Calculated properties

The band of the bend of OH bonded to Si (mixed with the Si-O stretch of OH bonded to Si; the higher in wavenumber of 2 such; one mode per cell) at the reacting site before the step O-HfCl3* + MeNH2 → O-HfCl2(NHMe)* + HCl (earlier: HfCl4 binds at O-H and loses Cl as HCl) on α-cristobalite SiO<sub>2</sub>(101) surface with 4.9 single silanol groups per nm² (1.6 nm² per periodic cell) was studied in PBEsol (remark: such values missed their lab check in r2SCAN+rVV10), where its harmonic vibrational frequency equals 906 cm-1.